Computed values

## monoclinic HfO$_2$(001) after amination to coverages of 3.8 nm⁻² bridging NH$_2$ and 3.8 nm⁻² bridging OH, reaction N-H* + MoCl5 → N-MoCl4* + HCl, 1.06 nm² cell, gas at 10 Pa
transition-state theory on HSE06-D3(BJ)//r²SCAN+rVV10 results
remark: r2SCAN+rVV10 missed its lab check on sticking probabilities; other bonds change too; the adsorbed molecule has a nearly broken bond; the slab has a lower form; with estimated vibrations
log10 of the forward rate constant from the adsorbed state (s⁻¹) at 250 °C: 5.4